r²SCAN+rVV10 with HSE06 band edges gives the cubic strontium titanate (110)/cubic rubidium hexachlorostannate (110) interface a ΔE$_{v}$ (SrTiO$_{3}$ relative to Rb$_{2}$SnCl$_{6}$) of 2.03 eV and a ΔE$_{c}$ (SrTiO$_{3}$ relative to Rb$_{2}$SnCl$_{6}$) of 1.59 eV.
r²SCAN+rVV10 with HSE06 band edges gives Fm-3m Li2S(110) on Pnma NdScO3(100) (remark: 4f levels left out) a ΔE$_{v}$ (Li$_{2}$S relative to NdScO$_{3}$) of 1.09 eV and a ΔE$_{c}$ (Li$_{2}$S relative to NdScO$_{3}$) of -0.709 eV.
r²SCAN+rVV10 with HSE06 band edges gives the rhombohedral RbHoS$_{2}$(10$\bar{1}$1)/cubic silicon(100) interface (remark: 4f levels left out) a ΔE$_{v}$ (RbHoS$_{2}$ relative to Si) of -1.74 eV and a ΔE$_{c}$ (RbHoS$_{2}$ relative to Si) of 0.303 eV.
r²SCAN+rVV10 with HSE06 band edges predicts that the rhombohedral calcium cyanamide (01$\bar{1}$2)/orthorhombic calcium scandate (001) interface has a ΔE$_{v}$ (CaCN$_{2}$ relative to CaSc$_{2}$O$_{4}$) of 0.432 eV and a ΔE$_{c}$ (CaCN$_{2}$ relative to CaSc$_{2}$O$_{4}$) of 0.0901 eV.
r²SCAN+rVV10 with HSE06 band edges predicts that the cubic lead telluride (100)/cubic tin telluride (100) interface has a ΔE$_{v}$ (PbTe relative to SnTe) of -0.735 eV and a ΔE$_{c}$ (PbTe relative to SnTe) of -0.604 eV.
r²SCAN+rVV10 with HSE06 band edges predicts that the rock-salt potassium fluoride (100)/rhombohedral RbSmSe$_{2}$(0001) interface, coincidence cell 2 (remark: 4f levels left out) has a ΔE$_{v}$ (KF relative to RbSmSe$_{2}$) of -4.92 eV and a ΔE$_{c}$ (KF relative to RbSmSe$_{2}$) of 0.966 eV.
r²SCAN+rVV10 with HSE06 band edges gives P-3m1 SnSe2(0001) on Pmn21 Cu2HgSiSe4(010) a ΔE$_{v}$ (SnSe$_{2}$ relative to Cu$_{2}$HgSiSe$_{4}$) of -0.500 eV and a ΔE$_{c}$ (SnSe$_{2}$ relative to Cu$_{2}$HgSiSe$_{4}$) of -0.271 eV.
r²SCAN+rVV10 with HSE06 band edges gives the cubic carbon(110)/half-Heusler TmNiSb(110) interface (remark: 4f levels left out) a ΔE$_{v}$ (C relative to TmNiSb) of -1.06 eV and a ΔE$_{c}$ (C relative to TmNiSb) of 3.86 eV.
r²SCAN+rVV10 with HSE06 band edges predicts that Fm-3m NaCl(100) on P63/mmc WS2(0001) has a ΔE$_{v}$ (NaCl relative to WS$_{2}$) of -2.19 eV and a ΔE$_{c}$ (NaCl relative to WS$_{2}$) of 2.99 eV.
r²SCAN+rVV10 with HSE06 band edges predicts that R-3m Sr2NBr(10-14) on P63/mmc SrAgP(0001) has a ΔE$_{v}$ (Sr$_{2}$NBr relative to SrAgP) of -1.51 eV and a ΔE$_{c}$ (Sr$_{2}$NBr relative to SrAgP) of 0.423 eV.
r²SCAN+rVV10 with HSE06 band edges gives Fddd Sc2S3(001) on Fd-3m MgSc2S4(110) a ΔE$_{v}$ (Sc$_{2}$S$_{3}$ relative to MgSc$_{2}$S$_{4}$) of 0.745 eV and a ΔE$_{c}$ (Sc$_{2}$S$_{3}$ relative to MgSc$_{2}$S$_{4}$) of 0.0684 eV.
r²SCAN+rVV10 with HSE06 band edges gives the rock-salt potassium hydride (110)/cubic barium stannate (110) interface, coincidence cell 4 a ΔE$_{v}$ (KH relative to BaSnO$_{3}$) of 2.21 eV and a ΔE$_{c}$ (KH relative to BaSnO$_{3}$) of 4.14 eV.
r²SCAN+rVV10 with HSE06 band edges predicts that the rhombohedral AgScO$_{2}$(01$\bar{1}$2)/cubic potassium chloride (100) interface has a ΔE$_{v}$ (AgScO$_{2}$ relative to KCl) of 1.71 eV and a ΔE$_{c}$ (AgScO$_{2}$ relative to KCl) of -1.36 eV.
r²SCAN+rVV10 with HSE06 band edges predicts that I-42d CuAlSe2(110) on I-42d CuInS2(110), fit 2 has a ΔE$_{v}$ (CuAlSe$_{2}$ relative to CuInS$_{2}$) of -0.00550 eV and a ΔE$_{c}$ (CuAlSe$_{2}$ relative to CuInS$_{2}$) of 1.12 eV.
r²SCAN+rVV10 with HSE06 band edges predicts that the orthorhombic La$_{3}$TaO$_{7}$(100)/eulytite-type bismuth germanate (100) interface has a ΔE$_{v}$ (La$_{3}$TaO$_{7}$ relative to Bi$_{4}$Ge$_{3}$O$_{12}$) of 1.72 eV and a ΔE$_{c}$ (La$_{3}$TaO$_{7}$ relative to Bi$_{4}$Ge$_{3}$O$_{12}$) of 2.06 eV.
r²SCAN+rVV10 with HSE06 band edges predicts that the rhombohedral RbHoSe$_{2}$(0001)/tetragonal hafnium oxide (001) interface, coincidence cell 2 (remark: 4f levels left out) has a ΔE$_{v}$ (RbHoSe$_{2}$ relative to HfO$_{2}$) of 5.47 eV and a ΔE$_{c}$ (RbHoSe$_{2}$ relative to HfO$_{2}$) of 1.73 eV.
r²SCAN+rVV10 with HSE06 band edges gives R-3m KDyS2(10-14) on Pnma Sb2Se3(100), fit 2 (remark: 4f levels left out) a ΔE$_{v}$ (KDyS$_{2}$ relative to Sb$_{2}$Se$_{3}$) of -0.0431 eV and a ΔE$_{c}$ (KDyS$_{2}$ relative to Sb$_{2}$Se$_{3}$) of 1.78 eV.
r²SCAN+rVV10 with HSE06 band edges gives the cubic barium zirconate (110)/cubic gallium antimonide (110) interface a ΔE$_{v}$ (BaZrO$_{3}$ relative to GaSb) of -4.21 eV and a ΔE$_{c}$ (BaZrO$_{3}$ relative to GaSb) of -0.144 eV.
r²SCAN+rVV10 with HSE06 band edges predicts that the orthorhombic dicalcium germanide (100)/tetragonal tin dioxide (110) interface has a ΔE$_{v}$ (Ca$_{2}$Ge relative to SnO$_{2}$) of 3.49 eV and a ΔE$_{c}$ (Ca$_{2}$Ge relative to SnO$_{2}$) of 1.33 eV.
r²SCAN+rVV10 with HSE06 band edges gives the trigonal samarium oxysulfide (0001)/hexagonal zinc oxide (0001)A interface (remark: 4f levels left out) a ΔE$_{v}$ (Sm$_{2}$O$_{2}$S relative to ZnO) of 0.943 eV and a ΔE$_{c}$ (Sm$_{2}$O$_{2}$S relative to ZnO) of 2.35 eV.
r²SCAN+rVV10 with HSE06 band edges predicts that the zinc-blende zinc telluride (110)/monoclinic hafnium triselenide (001) interface has a ΔE$_{v}$ (ZnTe relative to HfSe$_{3}$) of 0.338 eV and a ΔE$_{c}$ (ZnTe relative to HfSe$_{3}$) of 1.55 eV.
r²SCAN+rVV10 with HSE06 band edges gives the rhombohedral bismuth ferrite (11$\bar{2}$0)/fluorite thorium dioxide (110) interface a ΔE$_{v}$ (BiFeO$_{3}$ relative to ThO$_{2}$) of 0.927 eV and a ΔE$_{c}$ (BiFeO$_{3}$ relative to ThO$_{2}$) of -1.72 eV.
r²SCAN+rVV10 with HSE06 band edges gives the cubic yttrium nitride (100)/cubic indium phosphide (110) interface a ΔE$_{v}$ (YN relative to InP) of -0.198 eV and a ΔE$_{c}$ (YN relative to InP) of -0.516 eV.
r²SCAN+rVV10 with HSE06 band edges gives the monoclinic Ag$_{2}$SiS$_{3}$(10$\bar{1}$)/trigonal CuScS$_{2}$(11$\bar{2}$0) interface a ΔE$_{v}$ (Ag$_{2}$SiS$_{3}$ relative to CuScS$_{2}$) of -0.440 eV and a ΔE$_{c}$ (Ag$_{2}$SiS$_{3}$ relative to CuScS$_{2}$) of 0.219 eV.